Calculated properties

| formula | space group | functional | remark | excess enthalpy over a mechanical mixture of Fm3̄m ZrN and Fm3̄m InN [meV/atom] |
|---|---|---|---|---|
| ZrIn2N3 | Immm | MACE-MPA-0 (machine-learned potential) | doubtful: the cell and its end members may not have kept one structure | 128.0 |